Calculated properties

Q: What does MACE-MPA-0 (machine-learned potential) give for SrPtSb (P-6m2)?
A: The mean atomic volume is 27 Å³ per atom.

Task: estimate the rigid-ion Morse (force field) result for nickel stannate (NiSnO3) (R-3).
Answer: mean atomic volume 11 Å³ per atom

Task: estimate the hybrid DFT (HSE06) result for Sr2MgAl2In (Cm).
Answer: mean atomic volume 28 Å³ per atom

Q: What does PET-MAD-S 1.6 (machine-learned potential) give for NbGaBr6 (R-3)?
A: The mean atomic volume is 31 Å³ per atom.

Task: estimate the rMS-RPBEl result for Ba2Sr2Zn (P4/mmm).
Answer: mean atomic volume 56 Å³ per atom

Task: estimate the rVV10 result for Ge2SSe3 (P-1).
Answer: mean atomic volume 23 Å³ per atom

Task: estimate the DFT (r2SCAN) result for AuAgCl6 (R-3) (-0.5% biaxial strain in the (0001) plane).
Answer: mean atomic volume 24 Å³ per atom

Task: estimate the DFT (r2SCAN) result for VSnO4 (Cmmm).
Answer: mean atomic volume 11 Å³ per atom

Task: estimate the r2SCAN-L result for ThSiSe (I4/mmm).
Answer: mean atomic volume 24 Å³ per atom

Task: estimate the DFT (r2SCAN) result for NbW4Mo (C2/m) (at 4 GPa).
Answer: mean atomic volume 16 Å³ per atom

Task: estimate the HISS result for Ga2NP (R3m) (under biaxial strain of +1.5% in the (0001) plane).
Answer: mean atomic volume 16 Å³ per atom

Task: estimate the DFT (r2SCAN) result for SrGa2Se2Te2 (Cccm).
Answer: mean atomic volume 31 Å³ per atom

Task: estimate the PET-MAD-S 1.6 (machine-learned potential) result for SrCuSn (P63/mmc).
Answer: mean atomic volume 27 Å³ per atom

Task: estimate the DFT (PBEsol) result for Cs2La2SSe3 (P3m1) (under biaxial strain of +1.5% in the (0001) plane).
Answer: mean atomic volume 35 Å³ per atom

Q: What does DFT (r2SCAN) give for Hf7ZrO4 (Cm)?
A: The mean atomic volume is 15 Å³ per atom.

Task: estimate the r2SCAN+SOC result for TaWSi2As2 (P4mm).
Answer: mean atomic volume 16 Å³ per atom

Q: What does PET-OMAD-S (machine-learned potential) give for SrGe2Br5Cl (Cm)?
A: The mean atomic volume is 32 Å³ per atom.

Task: estimate the r2SCAN+D3(BJ)-ATM result for Rb2OsO2F4 (C2/m).
Answer: mean atomic volume 16 Å³ per atom

Task: estimate the SCAN result for B3N2P (I-4m2) (at 9 GPa).
Answer: mean atomic volume 7 Å³ per atom

Task: estimate the hybrid DFT (HSE06) result for LaCu2Al (P63/mmc).
Answer: mean atomic volume 20 Å³ per atom

Task: estimate the DFT (PBEsol) result for Pb4CdSTe4 (R-3m) (at a pressure of 6 GPa).
Answer: mean atomic volume 28 Å³ per atom

Q: What does DFT (r2SCAN) give for NaScSe2 (R-3m)?
A: The mean atomic volume is 23 Å³ per atom.

Q: What does DFT (r2SCAN) give for Cu3TaS2Te2 (Cmm2) (under uniaxial strain of +3% in the [010] direction)?
A: The mean atomic volume is 24 Å³ per atom.

Q: What does PET-MAD-S 1.6 (machine-learned potential) give for CdZn3S4 (Amm2)?
A: The mean atomic volume is 21 Å³ per atom.